## diamond(111), with one H on each top C atom, Mo atom (in ClMoO2; bonded to 2 O and Cl, and to C of the surface) of the adsorbed product of the step C-H* + MoO2Cl2 → C-MoO2Cl* + HCl, coverage 1.14 per nm²
r²SCAN ΔSCF on r²SCAN+rVV10 geometries results
remark: not checked against measurements; the product may have lower forms; less sure for a transition metal in a compound
initial-state term of the Mo 3d5/2 BE shift against Mo with bonds to 2 O and 2 Cl in MoO2Cl2 vapour: -1.68 eV

## hydrogen-passivated Ge(100)-2×1 surface with a single H on every dimer atom, Mo atom (in Cl2MoO2; bonded to 2 O and 2 Cl, and to Ge of the surface) of reacted MoO2Cl2 (inserted into a surface Ge-Ge bond), at a coverage of 0.78/nm²
r²SCAN ΔSCF on r²SCAN+rVV10 geometries results
remark: not checked against measurements; other products may be lower; less sure for a transition metal in a compound
initial-state term of the Mo 3d5/2 BE shift against Mo with bonds to 2 O and 2 Cl in MoO2Cl2 vapour: -0.83 eV